{"compound": "orthorhombic Ga₃InZn₄Zr₈", "space_group": "No. 71", "method": "PET-OMAD-S (machine-learned potential)", "volume per atom [Å³ per atom]": 18}
{"compound": "tetragonal CuHfSiAs", "space_group": "No. 129", "method": "SOGGA", "heat of formation [eV per atom]": -0.7}
{"compound": "triclinic C₁₆H₂₂Br₆F₂Sb₂Sn", "space_group": "No. 2", "method": "optB86b-vdW", "remark": "doubtful: it includes the strain energy of another functional's geometry", "heat of formation [eV per atom]": -0.2}
{"compound": "tetragonal Sn₄Au₃Ba₂As", "space_group": "No. 115", "method": "DFT-HSE06", "compression modulus [GPa]": 60}
{"compound": "monoclinic K₂CaI₄", "space_group": "No. 12", "system": "with the lattice vectors of CaTl₂I₄", "method": "evGW0@r2SCAN", "calculated Eg [eV]": 6.2}
{"compound": "tetragonal Co₅Pd₄", "space_group": "No. 139", "system": "FM spin arrangement", "method": "LDA (VWN)", "net magnetic moment μ [μB per atom]": 1.1}
{"compound": "monoclinic TiMg₈Si₃O₁₆", "space_group": "No. 6", "method": "DFT-HSE06", "calculated direct gap Eg,dir [eV]": 6.467}
{"compound": "trigonal Mg₄Cd₂S₅Se", "space_group": "No. 156", "system": "sheared by +3% between the [112̄0] and [0001] axes", "method": "DFT-PBEsol", "directionally averaged hole effective mass (harmonic mean) [mₑ]": 0.438, "energy relative to the unstrained structure [meV/atom]": 1.008, "stress in shear [GPa]": 0.453}
{"compound": "monoclinic GaAgSO", "space_group": "No. 7", "system": "P1 site ordering, fraction of unlike pairs = 50%", "method": "DFT (LDA)", "heat of formation [eV per atom]": -0.9}
{"compound": "Sr2HfTiO6", "space_group": "P4/mmm", "system": "at 5 GPa", "method": "B1WC", "photon energy at which the absorption coefficient reaches 10 μm⁻¹ [eV]": 4.548, "R(589 nm) [%]": 13.06, "index of refraction at 589 nm": 2.131, "589 nm extinction coefficient": 0.000, "index of refraction at 193 nm": 1.966, "193 nm extinction coefficient": 0.588}
{"compound": "orthorhombic SnCoCuAg", "space_group": "No. 47", "method": "DFT-PBEsol", "density of states within about 0.2 eV of the Fermi energy [states/eV per atom]": 0.653, "avg. Fermi velocity vF [10⁵ m/s]": 3.691}
{"compound": "rhombohedral VN₂S₆", "space_group": "No. 146", "method": "rev-vdW-DF2", "density of states within about 0.2 eV of the Fermi energy [states/eV per atom]": 0.433}